Computed values

Calculations on a 5-layer stack of WSe2 in AbA BcB AbA BcB CaC stacking (registry given bottom first, anions in caps) with r2SCAN+rVV10 (remark: not checked against measurements) yield a valence band maximum at the Γ point with respect to the top-surface vacuum level of -5.128 eV, a contribution of layer 1 from the bottom to the valence band maximum of 4 %, a contribution of layer 2 from the bottom to the valence band maximum of 22 %, a contribution of layer 3 from the bottom to the valence band maximum of 32 %, a contribution of layer 4 from the bottom to the valence band maximum of 32 % and a contribution of layer 5 from the bottom to the valence band maximum of 10 %.

With r2SCAN+rVV10, we obtain for a 6-layer WS2 slab with the stacking sequence AbA BcB AbA BcB AbA BcB (registry given bottom first, anions in caps) (remark: not checked against measurements) a valence band maximum at the Γ point with respect to the top-surface vacuum level of -5.329 eV, a contribution of layer 1 from the bottom to the valence band maximum of 4 %, a contribution of layer 2 from the bottom to the valence band maximum of 18 %, a contribution of layer 3 from the bottom to the valence band maximum of 28 %, a contribution of layer 4 from the bottom to the valence band maximum of 31 % and a contribution of layer 5 from the bottom to the valence band maximum of 16 %.